* zinc dichromate (ZnCr$_2$O$_7$) (space group P2$_1$, #4): r2SCAN (remark: elastically unstable) elastic modulus c$_{46}$ 0.2 GPa